Sr4Si4C3 (P21), temperature: 400 by DFT-r2SCAN → maximum directional lattice thermal conductivity at 400 K from the Boltzmann transport equation with r2SCAN 0.88 W/m·K, isotopically pure average lattice thermal conductivity at 400 K (r2SCAN, BTE) 0.62 W/m·K, r2SCAN BTE 4ph share of heat-carrying phonon scattering at T = 400 K 21.6 %, r2SCAN BTE mean free path Λ50 at 50% thermal conductivity accumulation at 400 K 6.1 nm, BTE-calculated LTC along the a axis at 400 K using r2SCAN 0.88 W/m·K, lattice contribution to the thermal conductivity along b at 400 K (Boltzmann transport, r2SCAN meta-GGA) 0.49 W/m·K